First-principles data

At the PET-OMat-S (machine-learned potential) level, MnS in P4_2/mnm, tetragonal (using the CdS cell parameters) shows a shear modulus (Hill average) of 16.19 GPa, a Young's modulus (Hill average) of 41.82 GPa, an elastic constant C11 of 52.10 GPa, an elastic constant C12 of 20.23 GPa, an elastic constant C13 of 23.23 GPa and an elastic constant C33 of 66.21 GPa. According to PET-OMat-S (machine-learned potential), AgCuPdSn in Pmmm, orthorhombic has a shear modulus (Hill average) of 30.49 GPa, a Young's modulus (Hill average) of 83.67 GPa, a Poisson's ratio (Hill average) of 0.372, a longitudinal speed of sound in a polycrystal of 3.894 km/s, a transverse speed of sound in a polycrystal of 1.758 km/s and an elastic Debye temperature of 231.0 K. According to PET-OMat-S (machine-learned potential), La4MgIn3 in R-3m has a shear modulus (Hill average) of 17.52 GPa, a Young's modulus (Hill average) of 46.22 GPa, an elastic constant C11 of 79.31 GPa, an elastic constant C12 of 30.63 GPa, an elastic constant C13 of 18.58 GPa and an elastic constant C33 of 89.41 GPa. According to PET-MAD-S 1.6 (machine-learned potential), Ti7Sb in I4/mmm, tetragonal has a shear modulus (Hill average) of 35.73 GPa, a Young's modulus (Hill average) of 95.80 GPa, an elastic constant C11 of 114.5 GPa, an elastic constant C12 of 96.62 GPa, an elastic constant C13 of 86.08 GPa and an elastic constant C33 of 136.8 GPa. At the PET-OMat-S (machine-learned potential) level, Pd8AgAu in P2/m shows a shear modulus (Hill average) of 40.02 GPa, a Young's modulus (Hill average) of 110.2 GPa, a Poisson's ratio (Hill average) of 0.377, a longitudinal speed of sound in a polycrystal of 4.084 km/s, a transverse speed of sound in a polycrystal of 1.814 km/s and an elastic Debye temperature of 242.9 K. According to PET-OMat-S+D3(BJ) (machine-learned potential), C10H4Cl2N4Te4 in P2_1/c, monoclinic (remark: doubtful: it relaxed to a cell whose proportions differ from the given one's by over 8%) has a shear modulus (Hill average) of 11.62 GPa, a Young's modulus (Hill average) of 27.58 GPa and a Poisson's ratio (Hill average) of 0.187. According to SevenNet-l3i5 (machine-learned potential), TiCrC in R3m, rhombohedral has a shear modulus (Hill average) of 52.09 GPa, a Young's modulus (Hill average) of 140.3 GPa, an elastic constant C11 of 244.3 GPa, an elastic constant C12 of 123.7 GPa, an elastic constant C13 of 105.3 GPa and an elastic constant C33 of 220.8 GPa. According to SevenNet-l3i5 (machine-learned potential), Hf2VAl in P4/mmm, tetragonal has a shear modulus (Hill average) of 35.69 GPa, a Young's modulus (Hill average) of 98.14 GPa, an elastic constant C11 of 183.3 GPa, an elastic constant C12 of 116.8 GPa, an elastic constant C13 of 112.8 GPa and an elastic constant C33 of 141.8 GPa. At the PET-OMat-S (machine-learned potential) level, CoPtNi6 in P-6m2, hexagonal shows a shear modulus (Hill average) of 78.41 GPa, a Young's modulus (Hill average) of 208.4 GPa, an elastic constant C11 of 330.5 GPa, an elastic constant C12 of 151.3 GPa, an elastic constant C13 of 129.0 GPa and an elastic constant C33 of 349.2 GPa. According to r2SCAN+rVV10, SbI3 in P-31m, trigonal has a shear modulus (Hill average) of 6.85 GPa, a Young's modulus (Hill average) of 17.34 GPa, an elastic constant C11 of 29.63 GPa, an elastic constant C12 of 8.81 GPa and an elastic constant C13 of 4.74 GPa. According to MACE-MPA-0 (machine-learned potential), CuPt4Ag3 in P3m1, trigonal has a shear modulus (Hill average) of 41.23 GPa, a Young's modulus (Hill average) of 113.3 GPa, an elastic constant C11 of 229.3 GPa, an elastic constant C12 of 134.5 GPa, an elastic constant C13 of 97.60 GPa and an elastic constant C33 of 232.1 GPa. According to EAM (force field), MgFePd6 in P4/mmm, tetragonal has a shear modulus (Hill average) of 38.75 GPa, a Young's modulus (Hill average) of 107.4 GPa, an elastic constant C11 of 185.1 GPa, an elastic constant C12 of 147.9 GPa, an elastic constant C13 of 141.2 GPa and an elastic constant C33 of 186.1 GPa. According to MACE-MPA-0 (machine-learned potential), Y5NiS4 in I4/m has a shear modulus (Hill average) of 45.33 GPa, a Young's modulus (Hill average) of 113.8 GPa, an elastic constant C11 of 154.4 GPa, an elastic constant C12 of 48.64 GPa, an elastic constant C13 of 30.15 GPa and an elastic constant C33 of 171.8 GPa. At the SevenNet-0 (machine-learned potential) level, Ti5Fe4Au in P4/mmm, tetragonal shows a shear modulus (Hill average) of 26.91 GPa, a Young's modulus (Hill average) of 76.18 GPa, an elastic constant C11 of 214.1 GPa, an elastic constant C12 of 125.9 GPa, an elastic constant C13 of 121.9 GPa and an elastic constant C33 of 187.2 GPa. According to PET-MAD-S 1.6 (machine-learned potential), Ag2AlSbSe4 in Cmme, orthorhombic has a shear modulus (Hill average) of 19.02 GPa, a Young's modulus (Hill average) of 51.90 GPa, a Poisson's ratio (Hill average) of 0.365, a longitudinal speed of sound in a polycrystal of 3.751 km/s, a transverse speed of sound in a polycrystal of 1.731 km/s and an elastic Debye temperature of 206.4 K. According to MACE-MPA-0 (machine-learned potential), Mo4CrSi3 in I4/mcm, tetragonal has a shear modulus (Hill average) of 106.6 GPa, a Young's modulus (Hill average) of 281.9 GPa, an elastic constant C11 of 420.8 GPa, an elastic constant C12 of 198.4 GPa, an elastic constant C13 of 178.0 GPa and an elastic constant C33 of 422.6 GPa. At the PET-MAD-S 1.6+D3(BJ) (machine-learned potential) level, BaSrCaPbSe4 in P-1, triclinic (P-1-type ordering) shows a shear modulus (Hill average) of 29.59 GPa, a Young's modulus (Hill average) of 73.52 GPa, a highest zone-centre vibration of the computed cell of 206.9 cm⁻¹, an energy relative to the P2/m order of -13.99 meV/atom, a Poisson's ratio (Hill average) of 0.242 and a longitudinal speed of sound in a polycrystal of 4.001 km/s. At the DFT (PBEsol) level, Ga2Al2As3Sb in R3m, rhombohedral shows a shear modulus (Hill average) of 35.46 GPa, a Young's modulus (Hill average) of 89.70 GPa, an elastic constant C11 of 115.0 GPa, an elastic constant C12 of 40.82 GPa, an elastic constant C13 of 32.98 GPa and an elastic constant C33 of 128.7 GPa. At the SevenNet-0 (machine-learned potential) level, Ti3Ni4Ge2Si2 in Immm, orthorhombic shows a shear modulus (Hill average) of 47.46 GPa, a Young's modulus (Hill average) of 128.8 GPa, a Poisson's ratio (Hill average) of 0.357, a longitudinal speed of sound in a polycrystal of 5.682 km/s, a transverse speed of sound in a polycrystal of 2.681 km/s and an elastic Debye temperature of 379.5 K. According to EAM (force field), Ti3Mo2Al in P4/mmm, tetragonal (remark: doubtful: it relaxed to a cell whose proportions differ from the given one's by over 8%) has a shear modulus (Hill average) of 53.56 GPa, a Young's modulus (Hill average) of 141.2 GPa, an elastic constant C11 of 196.3 GPa, an elastic constant C12 of 104.5 GPa, an elastic constant C13 of 110.1 GPa and an elastic constant C33 of 140.3 GPa. According to PET-OMAD-S (machine-learned potential), OsGa2 in Fddd, orthorhombic has a shear modulus (Hill average) of 81.72 GPa, a Young's modulus (Hill average) of 213.2 GPa, a Poisson's ratio (Hill average) of 0.304, a longitudinal speed of sound in a polycrystal of 4.724 km/s, a transverse speed of sound in a polycrystal of 2.506 km/s and an elastic Debye temperature of 345.8 K. According to PET-OMat-S (machine-learned potential), NbV3Co4Si4 in Pm, monoclinic has a shear modulus (Hill average) of 110.2 GPa, a Young's modulus (Hill average) of 280.3 GPa, a Poisson's ratio (Hill average) of 0.272, a longitudinal speed of sound in a polycrystal of 7.298 km/s, a transverse speed of sound in a polycrystal of 4.084 km/s and an elastic Debye temperature of 584.1 K. According to rVV10, C10H6N2O2 in P-1 (remark: doubtful: the cell isn't fully relaxed) has a shear modulus (Hill average) of 5.93 GPa, a Young's modulus (Hill average) of 15.67 GPa and a Poisson's ratio (Hill average) of 0.321. At the r2SCAN meta-GGA level, AgTlSiSe4 in I-4, tetragonal shows a shear modulus (Hill average) of 16.68 GPa, a Young's modulus (Hill average) of 42.48 GPa, an elastic constant C11 of 46.82 GPa, an elastic constant C12 of 24.31 GPa and an elastic constant C13 of 24.08 GPa.